r2SCAN+rVV10 run on Zr3FeCu (space group C2/m), (100) surface, 7.8 Å film finished: work function = 2.91 eV
rMS-RPBEl run on intermetallic SrCaRhGa (space group R3m) finished: density of states within about 0.2 eV of the Fermi level = 0.711 states/eV per atom
MS0 run on Heusler Fe₂MnSi finished: density of states within about 0.4 eV of the Fermi level = 0.691 states/eV per atom, spin polarisation near the Fermi level = 99.01 %, largest spin moment on one atom = 2.475 μB
HISS+SOC run on NaAgF₂ (sodium silver fluoride) (space group R-3m), (010) surface plane, thickness t = 9.8 Å finished: calculated smallest direct gap = 4.286 eV